DFT results

Compound; Symmetry; Case; Functional; Bulk modulus K [GPa]
LiBO2; I-42d; -; DFT-r2SCAN; 172
RhSbSe; P213; -; r²SCAN+rVV10; 128
rock-salt gadolinium arsenide; -; -; DFT-r2SCAN; 78
tetragonal V3Cr2C2H4; I4/mmm; no spin; DFT-PBE; 227
orthorhombic HgTlBr3; Pnma; -; r²SCAN+rVV10; 18
L21 AlNbNi2; -; -; DFT-r2SCAN; 199
K2BaMo2O8; R-3m; -; r²SCAN+rVV10; 44
tetragonal Pt6Sb; P4/mmm; -; DFT-r2SCAN; 218
TiV2GeB4; P-6m2; -; DFT-r2SCAN; 232
Li3Ni4PtGa2; R-3m; -; DFT-r2SCAN; 132
VPtB; Cmcm; -; DFT-r2SCAN; 260
monoclinic VSbO4 (vanadium antimonate); P21/m; -; r²SCAN+rVV10; 28